Simulation summary

r2SCAN+U+rVV10 gives Tl2VBr5Cl in I4mm a Neel temperature of 1.6 K, a mean-field ordering temperature of 3.8 K, a θCW of -3.1 K, a bandwidth of the spin-wave dispersion of 2.2 meV and a highest magnon speed of 1.6 km s⁻¹.

r2SCAN+U predicts that BaFe2(PO4)2 in P1 has a Neel temperature of 54 K, a mean-field ordering temperature of 142 K, a θCW of 70 K, a bandwidth of the spin-wave dispersion of 33 meV and a highest magnon speed of 3.8 km s⁻¹.